First-principles data

Sr2(BO3)Br (P-3m1) was studied in DFT (r2SCAN), where its electron band mass equals 0.50 m₀. Within DFT (r2SCAN), Ti2HfSr3O9 (P-3m1, no. 164) is found to have an electron band mass of 0.77 m₀.